Calculated properties

compound  space group  functional  volume [Å³ per atom]
NiV2  Fm-3m  PBE  15